crystal & symmetry & case & functional & result \\
\hline
RhCo3 & Cmmm & +1.5% shear strain between [001] and [010] & GGA-PBE & calculated energy gap 0.00 eV \\
cubic perovskite SnTiO3 & - & lattice fixed to that of PbTiO3 & GGA-PBEsol & calculated smallest direct gap 1.096 eV \\
HfV3N4 & Pm-3m & - & GGA-PBEsol & mass per unit volume 8.607 g/cc; mean distance to the closest neighbouring atom 2.106 Å; unit-cell edge length a 4.212 Å; ⟨d⟩ from the V site to its 6 NNs 2.106 Å \\
Ag3Bi2SbTe6 & P-3m1, No. 164 & - & GGA-PBE & E_f -0.13 eV per atom \\